formula & space group & case & functional & remark & result \\
\hline
CHCHCHCHC* → CHCHC* + C2H2* on Mo(321) & - & - & optB88-vdW//rev-vdW-DF2 & the same calculation in rev-vdW-DF2 missed its lab check & barrier height from the adsorbed reactant to the transition state 0.78 eV \\
stack of HfO2 on Ga-terminated GaAs(001) & - & interface 1, the upper cation-terminated (001) face of GaAs against HfO2 & r²SCAN & one small model of the interface; the same calculation in HSE06 missed its lab check & height of the GaAs valence band maximum above that of amorphous HfO2 1.65 eV; E_CBM(a-HfO2) − E_CBM(GaAs) 1.94 eV \\
Cl on O's site in amorphous InGaZnO4 of low density (4.75 g/cm³) & - & at an O site originally bonded to Ga at 1.82 Å, In at 2.06 Å, In at 2.11 Å & HISS & a learned potential made the glass; not checked against measurements; one site in one model; the ion has left its site, so it's more like an interstitial near a neutral vacancy; a lower form of another sort isn't counted & (−/+) transition level below the conduction band 0.24 eV \\
SiH3OC(CF3)(CHC(CF3)(O))* on Ir(211) & - & - & RPBE//rev-vdW-DF2 & the same calculation in rev-vdW-DF2 missed its lab check; some starts fell apart, so it may be short-lived & adsorbate binding energy (negative = attractive) -0.75 eV; E_f vs. H2O(g), CH4(g), SiH4(g), HF(g) and H2(g) 10.56 eV \\
adsorbate-free anatase TiO2(101) & - & ordered monolayer of the phosphonic acid C12H27O3P (R-PO(OH)2 → RPO3H* + H*, R = dodecyl, H* on a surface anion), 3.45 molecules per nm², 2 per cell & rev-vdW-DF2 & - & number of gauche dihedrals in the tail chains 0 per cell; average number of molecule–surface bonds 1.5 per molecule; mean molecule–substrate oxygen–titanium bond distance 2.00 Å \\
Al-terminated L12 Al3Sc(100) with a flat, clean surface & - & primitive surface cell & r²SCAN & - & Δd12/d12 1.2 % \\
β-Si3N4(0001) with 6.0 F and 6.0 NH per nm² & - & C atom (in C4H10AlO; bonded to H, O and 2 C) of reacted AlMe2(OiPr) (split into C4H10AlFO (with F from the slab, on F) and CH3 (on Si)), coverage 0.67 per nm² & r²SCAN on r²SCAN+rVV10 geometries & other products may be lower & net Bader charge of the carbon atom in the ground state 0.60 e; q_Bader(C) with the core hole (hole charge included) -0.53 e; gain in QTAIM electron population of the adsorbate due to the core hole (exaggerates the charge transfer) 0.07 \\
Ti at the coincidence interface of Mo(110) with Ti-terminated TiN(111) & - & one solute atom per 0.98 nm², matched at 14:13 surface cells, rotated by 0.8°, TiN strained by 0.2% and -2.7% & RPBE & not checked against measurements; an idealized interface, with no sites tried inside the TiN & ΔE_seg for the most stable segregation site, bulk Mo substitutional reference (negative = attractive) 0.14 eV \\
dissociative electron ionization of gaseous In(allyl) to In⁺, an allyl radical and 2 electrons & - & - & CCSD(T)//ωB97X-D3(BJ) & not checked against measurements; a structure keeps a stray imaginary mode & reaction threshold energy from thermochemistry at 0 K 7.67 eV \\
surface dissociation step CH3C(CH)NCHCHN* + * → CH3C(C)NCHCHN* + H* on Al/Ni-terminated NiAl(110) & - & - & rev-vdW-DF2 & - & transition-state C–H bond length for the bond being broken 1.71 Å; imaginary frequency of the transition state (magnitude, rigid slab) 713 cm^-1; net atomic Bader charges summed over the adsorbate in the transition state -2.69 e; ΔZPE‡ (forward) -0.14 eV \\
fivefold-coordinated site on GaF3(01-12) & - & reaction Ga* + 3 F* + 3 CH3OH(g) → Ga vacancy + Ga(OCH3)3(g) + 3 HF(g) at a top Ga atom (originally bonded to 5 F), 2.01 nm² cell & HSE06-D3(BJ)//r²SCAN+rVV10 & r2SCAN+rVV10 missed its lab check on which materials etch & overall ΔE per removed atom 5.01 eV \\
gas-phase reaction AsMe2(hmds) → AsMe2 + hmds & - & hmds: bis(trimethylsilyl)amido & PBE0-D3(BJ) & - & initial-state As-N bond length for the ligand that is lost 1.877 Å; sum of Wiberg-Mayer bond orders to the leaving ligand 0.88; k_rel (relaxed force constant) of the bond undergoing dissociation 271 N/m; net charge on the dissociating ligand in the undissociated reactant from Bader analysis -0.51 e; electronic dissociation energy to unrelaxed fragments 312 kJ mol⁻¹ \\
4H-SiC(0001), with one OH on each top Si atom, after replacing 3.1 OH per nm² by Cl & - & 0.98 nm² cell & r²SCAN+rVV10 & on the hexagonally stacked one of this polytype's two terraces; the starting surface has a lower form & ⟨q_Bader⟩ before modification, surface Si sites taking up 1 added Cl 3.02 e; mean atoms-in-molecules (AIM) Bader charge after the modification for surface Si having 1 added Cl in its coordination shell 2.92 e; pre-modification average Si–C back-bond distance (bonds that remain unbroken) at surface Si sites that bind 1 added Cl 1.877 Å; final mean length of surviving Si–C back bonds at surface Si coordinated by 1 added Cl 1.872 Å \\
Ga2O3 (amorphous) & - & Ga atom (neighbours O at 1.88, 1.90, 1.92 and 2.29 Å; nearest metal Ga at 2.63 Å; 2.8 Å from the defect) with the most spin in its sphere at an O vacancy holding one H (charge 0; as H on metal; the missing O was bonded to 3 Ga; nearest metals Ga at 1.7 Å, Ga at 1.9 Å, Ga at 2.1 Å, Ga at 2.8 Å and Ga at 3.1 Å) & r²SCAN & not checked against measurements; a learned potential made the glass; this method's Ga and In couplings were 30 to 70% too small in two measured radicals; the isotropic part lacks core polarization; this form is never the stable one in HSE06 & ⁶⁹Ga isotropic hyperfine coupling constant 2453 MHz; ⁶⁹Ga principal hyperfine coupling (smallest in magnitude) 2400 MHz; intermediate-magnitude principal value of the ⁶⁹Ga hyperfine tensor 2405 MHz; principal ⁶⁹Ga hyperfine coupling constant of largest magnitude 2553 MHz \\
gaseous SnCl3(NCO) & - & name: trichloro(isocyanato)tin & binary-encounter-Bethe (BEB) theory on Hartree-Fock orbitals with an ωB97M-V threshold & not checked against measurements & peak electron-impact total ionization cross section (TICS) 15.2 Å²; electron kinetic energy at the ionisation cross-section peak (E_peak) 78 eV \\
isolated slab with 2 metal-atom layers built from bulk P21/c Hf0.5Zr0.5O2 in the (111) orientation & - & Hf and Zr in alternate planes, with 4 H2O taken up on each face per 49 Å² cell & LDA on r²SCAN+rVV10 geometries & not checked against measurements; sensitive to the arrangement of H & absolute vacuum-level difference between the two surfaces 0.16 eV \\
hydroxylated (-111) face of monoclinic-phase HfO2 with singly coordinated OH at 2.3 nm⁻² and bridging OH at 2.3 nm⁻² & - & band of the bend of OH bonded to two Hf (mixed with the skeletal bend at OH bonded to two Hf; symmetric Hf-O stretch of OH bonded to two Hf; the 5th highest in wavenumber of 5 such; 2 modes per cell) at the reacting site before the step O-H* + O-HfCl3* → (O)2HfCl2* + HCl (earlier: HfCl4 binds at O-H and loses Cl as HCl), 1.3 nm² cell & r²SCAN+rVV10 & such values missed their lab check in r2SCAN+rVV10; less sure, as it couples to atoms that were held & harmonic vibrational frequency (intensity-weighted average) 490 cm^-1; harmonic wavenumber after deuteration (H → D) 442 cm^-1 \\
α-beryllium oxide & - & - & PBEsol (partly with r²SCAN force constants) + 3- and 4-phonon and isotope scattering & not checked against measurements & mean inverse phonon lifetime at 3 THz and 300 K 13 ns⁻¹; mean inverse phonon lifetime at 4 THz and 300 K 22 ns⁻¹; mean inverse phonon lifetime at 6 THz and 300 K 50 ns⁻¹; mean inverse phonon lifetime at 8 THz and 300 K 70 ns⁻¹; mean inverse phonon lifetime at 12 THz and 300 K 74 ns⁻¹; mean inverse phonon lifetime at 16 THz and 300 K 94 ns⁻¹ \\
amorphous SiO2 surface bearing 4.1 OH groups per nm² & - & reaction O-[C4H12NSi]* + Ru(EtCp)(dmpd) → O-Ru(EtCp)* + [C4H12NSi]dmpd (Ru(EtCp)(dmpd) = (2,4-dimethylpentadienyl)(ethylcyclopentadienyl)ruthenium) at a full inhibitor layer of bis(dimethylamino)dimethylsilane (bound by SiMe2(NMe2)2 + H* → SiC4H12N* + C2H7N; 2.1 per nm²), less one molecule per cell,, 1.45 nm² cell, gas at 10 Pa & transition-state theory on r²SCAN+rVV10 & not checked against measurements; from a constrained structure, not a true saddle; one patch of a glass that a learned potential made; the final products' energy is unknown; the reference layer relaxed to a lower form; the slab has a lower form; with estimated vibrations & common logarithm of the net per-site reaction rate in s⁻¹ at 150 °C, competition from other reactions ignored -35.5; common logarithm of the net per-site reaction rate in s⁻¹ at 250 °C, competition from other reactions ignored -29.0; common logarithm of the net per-site reaction rate in s⁻¹ at 350 °C, competition from other reactions ignored -24.6 \\
gas-phase protolysis Rh(acac)3 + CH3OH → Rh(CH3O)(acac)2 + Hacac & - & Hacac: acetylacetone (enol), acac: acetylacetonate & PBE0-D3(BJ)//ωB97X-D3(BJ) & the same calculation in ωB97M-V missed its lab check on activation energies; the saddle lies below the separated products & ΔH‡ (298 K, singlet path, vs. separated reactants) 68.5 kJ mol⁻¹ \\
YAl3N4 & Cm & Co on the Al site, an ordered alloy, on the 2a site with 4 N neighbours at a mean 1.96 Å, in the growth that favours it most, with chemical potentials relative to the elements of 0 eV for Co and -2.23 eV for Al & r²SCAN with HSE06 band edges & the host itself is unstable; the chemical potentials are unsure; an unsure finite-size correction; not checked against measurements & formation energy (charge -3, Fermi level at VBM) 11.55 eV \\
solid Ga2(C10H22N2O2)(iPr)4 (C10H22N2O2 has SMILES CC(C)(C)N([O-])CCN([O-])C(C)(C)C) & - & molecular crystal, space group P21/c, 4 formula units per primitive cell & rev-vdW-DF2 & - & volumetric mass density 1.310 g/cm3; length of the crystallographic unique axis 9.391 Å \\
neutral complex [CrO2Cl2(H2O)2] in water & - & octahedral, singlet & B3LYP-D4/C-PCM with 12 explicit outer waters & - & Cr–Cl bond length (avg.) 2.298 Å; mean bond length ⟨Cr–O_oxo⟩ 1.561 Å; average Cr–Ow bond distance 2.205 Å; number of hydrogen bonds donated to outer-sphere water molecules 4; number of hydrogen bonds accepted from outer-sphere water molecules 3 \\
reaction Cu(P(CH3)3)(acac)* → Cu(acac)* + P(CH3)3* on Al-terminated θ-CuAl2(001) & - & acac: acetylacetonate & harmonic transition-state theory on rev-vdW-DF2 & this method missed its lab check on barriers; the barrier may be far too high, as the path may not begin at the reactant's lowest pose & log10 of the reactive sticking coefficient at 300 °C 0.0 \\